Simulation summary

[LAK ΔSCF on r2SCAN geometries] melt-quenched amorphous InGaZnO₄ (quench rate 270 K/ps), O atom (neighbours Ga at 1.82 Å (which has 4 O), In at 2.10 Å (5 O), In at 2.25 Å (6 O); 2.72 Å from the defect) at interstitial H (charge -1; as H on metal; nearest metals In at 1.8 Å, In at 1.9 Å, In at 2.6 Å, Zn at 3.2 Å and In at 3.6 Å) (remark: not checked against measurements; a learned potential made the glass; usually not the lowest form at this charge; without the cell's charged background, about 0.2 eV higher per unit of positive charge): XPS chemical shift ΔEb of the O 1s level relative to its mean in the defect-free film = 0.00 eV
[r2SCAN+rVV10] a-GeS₂, reaction S-S + HF → S-F + H-S of one molecule with one S-S bond, at one 2.05 Å bond picked for a low transition state and as typical, with the attacked S bonded to 1 S and 1 Ge, and the leaving S to 1 S and 1 Ge at an angle of 100° to the bond (remark: this method missed its lab check on reaction energies; a learned potential made the glass): free energy change of the reaction at 25 °C with every gaseous species at 1 bar = 1.62 eV, free energy change of the reaction at 400 °C with every gaseous species at 1 bar = 2.13 eV, free energy change of the reaction at 900 °C with every gaseous species at 1 bar = 2.77 eV